Simulation summary

DFT (r2SCAN) run on amorphous In-Ga-Zn-O (In:Ga:Zn = 2:1:3), Zn atom (bonded to 5 O; 3.26 Å from the defect) at an O vacancy holding one H (charge -1; as H on metal; the missing O was bonded to 2 In and 1 Ga; nearest metals Ga at 2.0 Å, In at 2.4 Å, In at 2.4 Å, Zn at 3.1 Å and Ga at 3.1 Å) (remark: such values missed their lab check; a learned potential made the glass; it may ionize in a larger cell; metals trap two of the electrons, and in HSE06 such forms are almost never as stable as charge +1; includes a lasting rearrangement of the glass) finished: nuclear quadrupole coupling constant C_Q of ⁶⁷Zn = 8.2 MHz, electric field gradient asymmetry parameter = 0.71
DFT (r2SCAN) run on a-Ga-Zn-O (cation ratio Ga:Zn = 2:1), Zn atom (bonded to 4 O at 1.85 to 2.06 Å), pristine structure from quench run 3 (remark: such values missed their lab check; a learned potential made the glass) finished: nuclear quadrupole coupling constant C_Q of ⁶⁷Zn = -31.7 MHz, electric field gradient asymmetry parameter = 0.70